First-principles data

| Formula | System | Theory | Remark | Result |
|---|---|---|---|---|
| stack of MoS2, WS2 and WS2 (bottom to top) in AbA CaC BcB stacking | atomic planes listed from the bottom, A/B/C for anions, layers strained to share one in-plane unit cell | rev-vdW-DF2 | not checked against measurements | vertical distance between the adjacent surface atomic planes of layers 1 and 2, counted from the bottom 3.031 Å; vertical distance between the adjacent surface atomic planes of layers 2 and 3, counted from the bottom 3.049 Å |
| isolated neutral Br–Y atom pair | lowest-energy state found, classical scattering from the repulsive branch, as a function of c.m. collision energy | scalar-relativistic ωB97M-V | not checked against measurements | σ<sub>m</sub> at 100 eV 4.95 Å²; σ<sub>m</sub> at 300 eV 2.96 Å²; σ<sub>m</sub> at 1000 eV 1.53 Å²; σ<sub>m</sub> at 3000 eV 0.808 Å² |
| elementary step CH<sub>3</sub>C(CH<sub>2</sub>)CH<sub>3</sub>* → CH<sub>3</sub>C(CH)CH<sub>3</sub>* + H* on the Al-terminated (110) surface of γ-TiAl | - | RPBE//rev-vdW-DF2 | not checked against measurements | reaction energy at infinite separation of the adsorbed species 0.22 eV |
| a Si vacancy near the interface of pseudomorphic Si0.75Ge0.25 on Si(001) | 0.7 Å into the Si0.75Ge0.25 from interface 1, at a site bonded to 1 Ge + 3 Si | HISS | one site in one model; the same calculation in HSE06 missed its lab check | effective correlation energy U for defect charge q = +1 0.26 eV; effective correlation energy U for defect charge q = 0 0.50 eV; effective correlation energy U for defect charge q = -1 0.39 eV |
| melt-quenched amorphous InGaZnO<sub>4</sub> (quench rate 270 K/ps) | In atom (bonded to 5 O and 1 H; to 5 O without the defect; 1.88 Å from the defect) at interstitial H (charge -1; as H on metal; nearest metals Zn at 1.6 Å, In at 1.9 Å, Zn at 2.9 Å, In at 3.1 Å and Ga at 3.2 Å) | r2SCAN meta-GGA | not checked against measurements; a learned potential made the glass; usually not the lowest form at this charge; without the cell's charged background, about 0.2 eV higher per unit of positive charge; with the core hole its sign may differ | initial-state In 1s binding energy relative to the average for indium in the defect-free film 0.04 eV; In 1s binding energy shift without final-state effects, relative to the same atom in the absence of the defect -0.34 eV |
| adsorbate-free Ru(0001) | C atom (in C4CrO4; bonded to O and Cr, and to Ru of the surface) of reacted Cr(CO)6 (split into C4CrO4 (on Ru) and 2 × CO (on Ru)), surface coverage 0.99 nm⁻² | r²SCAN+rVV10 | other products may be lower | interatomic distance between bonded C and O atoms 1.21 Å; interatomic distance between bonded C and Cr atoms 1.89 Å; distance from adsorbate C to the bonded surface Ru atom 2.23 Å; vertical position with respect to the top non-H surface atom prior to adsorption 2.0 Å |
| amorphous Al<sub>2</sub>O<sub>3</sub> with 7.2×10¹⁴ OH/cm² | tricarbonyl(trimethylenemethane)ruthenium adsorbed on a full inhibitor layer of acetylacetone (enol) (bound by Hacac + OH* → C5H7O2* + H2O; 3.6 per nm²), lateral cell area 1.11 nm², under 10 Pa of gas | transition-state theory on ωB97M-V//r²SCAN+rVV10 | not checked against measurements; one patch of a glass that a learned potential made; the slab has a lower form; with estimated vibrations | log10 θ<sub>mol</sub>,eq (fractional, non-reactive) at 250 °C -8.2 |
| amorphous Ta<sub>2</sub>O<sub>5</sub> with 4.7×10¹⁴ OH/cm² | reaction O-H* + MoO2Cl2 → O-MoOCl2(OH)*, lateral cell area 1.27 nm², under 10 Pa of gas | transition-state theory on optB88-vdW//r²SCAN+rVV10 | r2SCAN+rVV10 missed its lab check on sticking probabilities; a lower path may exist; a proton moves first, over the path's highest saddle; includes a surface proton's move; one patch of a glass that a learned potential made; other bonds change too; the slab has a lower form | log10 of the forward rate constant from the adsorbed state (s⁻¹) at 250 °C 12.4 |